First-principles data

compound; symmetry; case; observed; theory; remark; result
Hf2Pt2S3Se5; -; As substituting for S (site 1 of 3) in a sheet, 1 in 9; -; HSE06; -; "computed largest energy gap near the Fermi level 1.133 eV; computed energy separation between the highest filled and lowest empty states 1.133 eV; total magnetization of the cell 1 μB; highest spin moment of any atom 0.339 μB"
monoclinic Cs3RbCu2P2 (cesium rubidium copper phosphide); Pm; As dopant on a P site (As_P) (10-fold site), sublattice concentration 1/8; -; TASK; -; "computed largest energy gap near the Fermi level 1.506 eV; computed energy separation between the highest filled and lowest empty states 1.506 eV"
monoclinic Al2Ga2NP3; Pm; Cd dopant on an Al site (Cd_Al) (site 1 of 4), sublattice concentration 1/8; -; PBEsol; -; "computed largest energy gap near the Fermi level 0.241 eV; computed energy separation between the highest filled and lowest empty states 0.000 eV"
rhombohedral ZnBi2MnO6 (zinc bismuth manganese oxide); R3; -; -; r2SCAN+rVV10; -; "computed largest energy gap near the Fermi level 1.464 eV; computed energy separation between the highest filled and lowest empty states 1.464 eV"
scheelite-type CaO4W; -; -; -; PBE0; -; "computed largest energy gap near the Fermi level 6.604 eV; computed energy separation between the highest filled and lowest empty states 6.604 eV"
Ga4P3As; R3m; neutral P-on-As antisite (site 1 of 2), 48-atom cell; GaP0.75As0.25 (alloy, F-43m): band gap 2.12 eV (300 K, indirect, single-crystal epitaxial film, optical measurement); HISS; -; "computed largest energy gap near the Fermi level 2.310 eV; computed energy separation between the highest filled and lowest empty states 2.310 eV"
orthorhombic SiSe2; Ibam; W substituting for Si, 1 in 16; undoped SiSe2 (phase not stated): band gap 2.4 eV; HSE06+D3(BJ); doubtful; computed largest energy gap near the Fermi level 1.434 eV
orthorhombic HgZn3O4 (mercury zinc oxide); Pmn21; Al dopant on a Hg site (Al_Hg), sublattice concentration 1/4; -; r2SCAN+D4; -; "computed largest energy gap near the Fermi level 0.327 eV; computed energy separation between the highest filled and lowest empty states 0.000 eV"